DFT results

compound, space group, case, theory, platinum heat of solution [eV], solution energy of Pt at the solubility limit [eV], V(cell with one Pt solute) − V(pristine cell) [Å^3]
Ti3AlC2, P63/mmc, dilute Pt solute, r2SCAN meta-GGA, -1.09, 1.32, -1.1
Ta5NbC6, C2/m, dilute Pt solute, r2SCAN meta-GGA, 3.30, 4.02, 15.1